## Mg9Si5 (P63/m)
rMS-RPBEl results
formation energy: -0.10 eV per atom

## WNbS₂Se₂ (C2/m, #12)
r2SCAN+SOC results
remark: doubtful: it includes the strain energy of another functional's geometry
formation energy: -0.92 eV per atom

## Ni₈Si₇Ge (R3, #146)
PET-OMat-S (machine-learned potential) results
formation energy: -0.36 eV per atom

## InPt₂Ti₂ (P4/mbm, #127)
HSE06 results
remark: doubtful: it includes the strain energy of another functional's geometry
formation energy: -0.90 eV per atom